Calculations on orthorhombic Hg₂CdMg₂Te₅ (C222, No. 21) with r²SCAN+D4 yield a mean electron effective mass of 0.10 m_e.
With optB88-vdW, we obtain for tetragonal AuCuCs₂Cl₆ (I4/mmm, No. 139) a mean electron effective mass of 0.57 m_e.
Calculations on rhombohedral AuSr₂N (R3m, No. 160) with LDA yield a mean electron effective mass of 0.16 m_e.
With r²SCAN, we obtain for orthorhombic ZnGeO₃ (Ibam, No. 72) a mean electron effective mass of 0.33 m_e.
Calculations on tetragonal Lu₂SrBa₂O₅Te (I4/mmm, No. 139) with PBEsol yield a mean electron effective mass of 0.46 m_e.
Calculations on a 2D sheet of monoclinic W₂Se₃Te (P2/m, No. 10) (1 ML) with TASK yield a mean electron effective mass of 0.34 m_e.
Calculations on BaAgBiS3 (P21/m) with r²SCAN yield a mean electron effective mass of 0.40 m_e.
Calculations on monoclinic Ca₆Sr₂Si₃Ge (Pm, No. 6) with r²SCAN yield a mean electron effective mass of 0.25 m_e.
Calculations on monoclinic Ge₅Si (C2/m, No. 12) with GLLB-SC yield a mean electron effective mass of 0.05 m_e.
With r²SCAN, we obtain for AlGa3S2Se4 (P1) a mean electron effective mass of 0.22 m_e.
With r²SCAN, we obtain for CsGaSe2 (C2/c) (remark: doubtful) a mean electron effective mass of 0.69 m_e.
With r²SCAN, we obtain for rhombohedral BiTlLiCs (R3m, No. 160) a mean electron effective mass of 0.28 m_e.
With optB88-vdW, we obtain for trigonal Zn₂SrF₆ (P-31m, No. 162) a mean electron effective mass of 0.52 m_e.
Calculations on CrS2 (R3m) with r²SCAN+D3(BJ) yield a mean electron effective mass of 1.24 m_e.
With HSE06, we obtain for antifluorite Mg₂C a mean electron effective mass of 0.26 m_e.
Calculations on monoclinic Mg₃S₂Se (Cm, No. 8) with PBEsol yield a mean electron effective mass of 0.23 m_e.
With MS2, we obtain for monoclinic Al₅As₃Sb₂ (Cm, No. 8) (remark: doubtful) a mean electron effective mass of 0.35 m_e.
Calculations on tetragonal Cd₅SSe₄ (I-4m2, No. 119) with r²SCAN yield a mean electron effective mass of 0.10 m_e.
Calculations on CsRbInBr5 (Pmmm) with r²SCAN yield a mean electron effective mass of 0.51 m_e.
With HSEsol, we obtain for monoclinic Sr₅N₂Se₂ (C2/m, No. 12) a mean electron effective mass of 0.26 m_e.
Calculations on rhombohedral SnInBr₃ (R-3, No. 148) with HLE17 yield a mean electron effective mass of 0.93 m_e.
Calculations on orthorhombic Hg₂MgTe₃ (Cmc2₁, No. 36) with PBEsol yield a mean electron effective mass of 0.04 m_e.
With PBEsol+D3(BJ), we obtain for a sheet of MgI2 (P3m1) (2 layers) a mean electron effective mass of 0.73 m_e.
Calculations on tetragonal PoGa₂Se₄ (I4/m, No. 87) with r²SCAN yield a mean electron effective mass of 0.27 m_e.
With HSE06, we obtain for tetragonal Ga₂SiSe (I-42d, No. 122) a mean electron effective mass of 0.19 m_e.
Calculations on tetragonal Ga₂GeSe (I-42d, No. 122) with OFR2 yield a mean electron effective mass of 0.03 m_e.
With r²SCAN+rVV10+SOC, we obtain for rhombohedral Zn₄BeS₃Te₂ (R3m, No. 160) a mean electron effective mass of 0.19 m_e.
With rVV10, we obtain for a 2D sheet of trigonal BiSeBr (P3m1, No. 156) (thickness of 2 layers) a mean electron effective mass of 0.29 m_e.
With r²SCAN, we obtain for Sn3SiO8 (P3) a mean electron effective mass of 0.50 m_e.
With r²SCAN, we obtain for tetragonal Ga₂GeS (I-42d, No. 122) a mean electron effective mass of 0.08 m_e.
With HLE16, we obtain for Cs2TlAs (Amm2) a mean electron effective mass of 0.98 m_e.
With WC, we obtain for tetragonal BiBaLi (P4/nmm, No. 129) a mean electron effective mass of 0.46 m_e.